Q: What does HSE06 on r²SCAN geometries give for an In atom (bonded to 6 O at 2.11 to 2.41 Å) in amorphous InGaZnO4 (cooled at 270 K/ps) (defect-free, quenched sample 7) (remark: such values missed their lab check, which had only other elements; a learned potential made the glass; the sign means little, as η is near 1)?
A: The indium-115 quadrupolar coupling C_Q is 178 MHz.